Calculated properties

bare Mo(110) slab, surface Mo atom (bonded to H and 10 Mo, and to C of the adsorbate; level with the adsorbate-free surface's top heavy atom; one of 2 alike) beside reacted NiCp2 (split into C10H9Ni (on Mo) and H (on Mo)), coverage 0.89 × 10¹⁴ cm⁻² | r2SCAN on r2SCAN+rVV10 geometries (remark: other products may be lower) | ground-state Bader charge of Mo: 0.13 e | Bader charge on core-ionised Mo, counting the hole's positive charge: -0.33 e | spread of the Mo 3d5/2 initial-state shifts across like atoms (highest minus lowest): 0.12 eV